Simulation summary

Formula & Symmetry & Case & Functional & Remark & Result & experiment \\
\hline
C15 LaAl$_2$ & - & - & r²SCAN & - & spin polarisation of the current, negative for the minority spin 0.00 %; lowest plasma frequency of any direction 3.84 eV; highest plasma frequency of any direction 3.84 eV; resistivity times mean free path 16.0 10⁻¹⁶ Ω m²; resistivity times mean free path, along the best axis 16.0 10⁻¹⁶ Ω m²; resistivity times mean free path, along the worst axis 16.0 10⁻¹⁶ Ω m² & - \\
alpha-La$_2$S$_3$ & - & - & r²SCAN & - & density 4.91 g/cm³; energy above competing phases -63 meV/atom; cohesive energy 5.86 eV/atom & density = 4.93 g/cm³ (type A); La2S3 (phase not stated): cohesive energy = 6.04 eV per atom (heats of formation) \\
tetragonal MgGa$_2$SnP$_4$ & I$\bar{4}$ & - & r²SCAN & - & computed least direct gap 1.35 eV & - \\
hexagonal NaTaSe$_2$ & P$\bar{6}$m2 & - & r2SCAN+rVV10 & - & formation energy -1.07 eV per atom & - \\
tetragonal CdInGaGeN$_4$ & I$\bar{4}$ & - & r²SCAN & - & formation energy -0.20 eV per atom & - \\
rhombohedral Mn$_4$ScN$_5$ & R$\bar{3}$m & compare: mixture & BEEF-vdW against the same mixture relaxed again & - & energy in BEEF-vdW above the mixture of its competing phases 44 meV per atom & - \\
hexagonal Sm$_2$BiSb & P6$_3$/mmc & - & r²SCAN & - & density 7.96 g/cm³; energy above competing phases 47 meV/atom; states at Fermi level 0.14 per eV per atom & - \\
orthorhombic Sr$_2$NiO$_4$ & Pbam & (0 2 1) slab, no spin & r²SCAN & perhaps lowered by a distortion & surface energy 0.74 J/m² & - \\
monoclinic Mn$_9$Fe$_{11}$Ge$_{12}$ & C2/m & - & r²SCAN & - & shear modulus 62 GPa; Young's modulus 155 GPa & - \\
orthorhombic Nb$_2$Si & Pnma & - & r²SCAN & - & shear modulus 112 GPa; Young's modulus 283 GPa & - \\
tetragonal MgB$_2$S$_4$ & P4$_2$/m & - & r2SCAN+rVV10 & - & magnetic moment 0.00 μB per atom & - \\
cubic Mg$_{30}$SnTe$_{32}$ & P$\bar{4}$3m & Ag interstitial & r2SCAN+rVV10 & - & binding energy of one added Ag atom 1.00 eV; volume that one added Ag atom takes up 24.6 Å³; change of the cell's net moment with one Ag atom added 1 μB & - \\
rhombohedral CaLa$_2$SnO$_6$ & R$\bar{3}$ & - & r2SCAN, harmonic & - & lowest optical phonon at Γ (negative if imaginary) by r2SCAN 90 cm⁻¹; highest phonon at Γ without the LO shift by r2SCAN 649 cm⁻¹; lowest phonon among the waves that double the cell (negative if imaginary) by r2SCAN 46 cm⁻¹; most imaginary phonon (negative, or 0 if there is none) by r2SCAN 0 cm⁻¹; top of the phonon spectrum by r2SCAN 659 cm⁻¹; mean phonon frequency by r2SCAN 298 cm⁻¹ & - \\
orthorhombic SrLaNiO$_4$ & Cmcm & - & r²SCAN & - & bulk modulus 153 GPa & - \\
trigonal Pt$_7$IrO$_{15}$F & P3$_2$ & (0001) slab & r²SCAN & - & surface energy 1.39 J/m² & - \\
trigonal Ti$_{19}$Ge$_2$S$_{36}$ & P$\bar{3}$m1 & - & r²SCAN & the magnetic order is undecided & magnetic moment 0.02 μB per atom & - \\